Crystal & Space group & System & Theory & Remark & Theoretical largest spacing between adjacent energy levels near the Fermi level [eV] & Theoretical occupied-unoccupied gap [eV] \\
\hline
ilmenite-type zinc metagermanate & R-3 & chromium-on-germanium substitution, 1 out of 8 & DD-r2SCANH & doubtful: the run may have ended in a false, metastable or unconverged electronic or spin state & 3.831 & 0.000 \\